DFT results

Formula; Space group; Functional; DOS near E_F (about ±0.2 eV) [states/eV per atom]
Ta2VTiSi4; Pmm2; optB88-vdW; 0.450